Simulation summary

| Formula | System | Method | Remark | ΔETS relative to the clean surface (gas-phase reference for both) [eV] |
|---|---|---|---|---|
| reaction Rh(EtCp)(cod)* → Rh(cyclo[C(CHCH3)CHCHCHCH])(cod)* + H* on Rh(211) precovered with 7.9 NH per nm² | 1.78 nm² cell, cod: 1,5-cyclooctadiene | rev-vdW-DF2 | this method missed its lab check on clean surfaces' barriers; it binds differently on the clean surface | 2.52 |